- AlSc2YN4 [Pmmm, No. 47]: HSE06 hybrid DFT formation energy -1.69 eV per atom
- GaZr4GeC2 [P-6m2, No. 187]: DFT (PBEsol) formation energy -0.86 eV per atom
- GaInP2 [Cm, No. 8]: MACE-MPA-0 (machine-learned potential) formation energy -0.30 eV per atom
- InTlCs2I4 [P2/m, No. 10]: DFT (PBEsol) formation energy -1.16 eV per atom